First-principles data

Compound & Space group & System & Functional & Remark & Result \\
\hline
SiH3/Cu(111) & - & surface cell area 0.9 nm² & rev-vdW-DF2 & - & work function at an adsorbate density of 1.1 nm⁻² 4.87 eV; adsorbate Bader charge, averaged over the adlayer, at 1.1 adsorbates/nm² -0.01 e; work function at an adsorbate density of 2.2 nm⁻² 4.79 eV; adsorbate Bader charge, averaged over the adlayer, at 2.2 adsorbates/nm² -0.02 e; work function at an adsorbate density of 3.3 nm⁻² 4.90 eV; adsorbate Bader charge, averaged over the adlayer, at 3.3 adsorbates/nm² -0.01 e \\
polar o-phase (Pca21) HfO2 (001) film with 6 layers of metal ions and vacuum on both sides & - & polar axis c, 1×2 cell, with 2 × (OH⁻ added on the positive face and H⁺ added on the negative face), doped with 1 Al for Hf and 1 interstitial H per 52 Å² cell, dopants in the outermost cation layer at the polarization's positive face & r2SCAN+rVV10 & not checked against measurements & average effective coordination number of Al 4.9; average Al bond length 1.866 angstrom; mean QTAIM charge of Al 2.50 e; closest Al···H contact distance 2.24 angstrom; average change in bond vectors far from the dopants 0.00 angstrom \\
amorphous HfO2 with 6.7 F/nm² & - & reaction HfI3* + F* + SiI4(g) → HfI4* + SiFI3(g) at a top Hf atom (originally bonded to 5 F and 1 O), 1.19 nm² surface cell & r2SCAN+rVV10 & not checked against measurements; a state may be metastable; one patch of a glass that a learned potential made; the surface is metastable, as it has a lower form & ligand-uptake reaction energy -0.24 eV \\
amorphous Ga-Zn-O with Ga:Zn = 1:2 & - & Ga atom (bonded to 4 O; 3.49 Å from the defect) at interstitial H (charge -1; as a hydroxyl; nearest metals Ga at 2.4 Å, Zn at 2.5 Å, Zn at 2.5 Å, Zn at 2.6 Å and Zn at 3.0 Å) & r2SCAN & such values missed their lab check; a learned potential made the glass; it may ionize in a larger cell; metals trap two of the electrons, and in HSE06 such forms are almost never as stable as charge +1 & ⁷¹Ga quadrupolar coupling constant C_Q 24.7 MHz; ηQ 0.51 \\
cubic AlNi & Pm-3m, cubic & H hopping between interstitial positions, tunneling neglected & r2SCAN + harmonic transition-state theory & not checked against measurements & ratio of the diffusion coefficient of deuterium to that of hydrogen at 100 °C 0.89; ratio of the diffusion coefficient of deuterium to that of hydrogen at 400 °C 0.78; ratio of the diffusion coefficient of deuterium to that of hydrogen at 800 °C 0.74 \\
the gas-phase ligand exchange MoF6 + SiH(CH3)3 → MoHF5 + SiF(CH3)3 & - & - & transition-state theory with Eckart tunneling on ωB97M-V//ωB97X-D3(BJ) & not checked against measurements; part of the path wasn't followed, so the barrier may be higher & log10 of the high-pressure-limit rate constant (cm³ molecule⁻¹ s⁻¹) at 100 °C -22.7; log10 of the high-pressure-limit rate constant (cm³ molecule⁻¹ s⁻¹) at 200 °C -21.0; log10 of the high-pressure-limit rate constant (cm³ molecule⁻¹ s⁻¹) at 300 °C -19.8; log10 of the high-pressure-limit rate constant (cm³ molecule⁻¹ s⁻¹) at 400 °C -19.0 \\
the aqueous cleavage of the Si-Si bond of SiH2(OH)-Si(GeH3)3 (a cluster model of SiGe) by HF2⁻ & - & 3 further explicit waters, etchant at 1 mol/L, associative path & LC-ωPBE-D3(BJ)/SMD//B3LYP-D4 & this method missed its lab check & ΔG‡(25 °C, largest rise from reactants or any earlier minimum) 65.6 kJ mol⁻¹; log10 of the pseudo-first-order Eyring rate constant per bond in s⁻¹ at 25 °C and 1 mol/L etchant 1.3 \\
amorphous 5:1:3 indium-gallium-zinc oxide & - & In atom (neighbours O at 2.05, 2.13, 2.22 and 2.30 Å; H at 1.89 Å; nearest metal Ga at 2.95 Å; 1.89 Å from the defect) at an O vacancy holding one H (charge +1; as H on metal; the missing O was bonded to 2 In and 1 Zn; nearest metals In at 2.1 Å, In at 2.1 Å, Zn at 2.2 Å, In at 3.2 Å and Zn at 3.2 Å) & r2SCAN & not checked against measurements; a learned potential made the glass; without the cell's charged background, about 0.2 eV higher per unit of positive charge; with the core hole its sign may differ & ΔEB(In 1s, initial state) with respect to the pristine-film In average 1.01 eV; initial-state In 1s core-level shift (CLS) from the same atom's binding energy in the pristine structure 0.51 eV \\
gas-phase reaction HfI4 + Si(OOH)(OSiH3)3 → Hf(OOSi(OSiH3)3)I3 + HI & - & second reactant: a molecular model of a hydroperoxide; surface modeled: silica & PW6B95-D3(BJ)//ωB97X-D3(BJ) & not checked against measurements; the new group bends back onto the metal, which a surface may not allow & enthalpy of reaction at 298 K -54.6 kJ mol⁻¹ \\
amorphous 10:1:1 indium-gallium-zinc oxide & - & In atom (bonded to 6 O; to 5 O without the defect; 2.90 Å from the defect) at interstitial H (charge +1; as a hydroxyl; nearest metals In at 2.5 Å, In at 2.6 Å, In at 2.8 Å, In at 2.9 Å and In at 2.9 Å) & r2SCAN & not checked against measurements; a learned potential made the glass; the structure isn't a minimum in HSE06; includes a lasting rearrangement of the glass; without the cell's charged background, about 0.2 eV higher per unit of positive charge; with the core hole its sign may differ & ΔEB(In 1s, initial state) with respect to the pristine-film In average 0.27 eV; initial-state In 1s core-level shift (CLS) from the same atom's binding energy in the pristine structure -0.04 eV \\
Ru(0001) (clean) vs. a-Al2O3 (7.2 OH nm⁻²) & - & initial uptake of tricarbonyl(1,3-cyclohexadiene)ruthenium with no inhibitor, precursor pressure at the surface 10 Pa & transition-state theory on rev-vdW-DF2//r2SCAN+rVV10 (no better than guessing on published processes) & this method missed its lab check on sticking probabilities; first steps on ideal surfaces, not a film's selectivity; one patch of a glass that a learned potential made; the slab has a lower form; this approach missed its lab check on selectivity; uptake on Ru(0001) may be too high & log10 of the uptake rate ratio of Ru(0001) to Al2O3 at 150 °C 14.3; log10 of the uptake rate ratio of Ru(0001) to Al2O3 at 250 °C 12.5; log10 of the uptake rate ratio of Ru(0001) to Al2O3 at 350 °C 11.3 \\
F_O in amorphous In-Ga-Zn-O (In:Ga:Zn = 5:1:6) & - & O site with Ga–O = 1.90 Å, Zn–O = 1.97, 2.12 Å and In–O = 2.11 Å before defect formation & HISS & a learned potential made the glass; not checked against measurements; one site in one model; includes a lasting rearrangement of the glass & (+/−) transition level below the conduction band -0.99 eV \\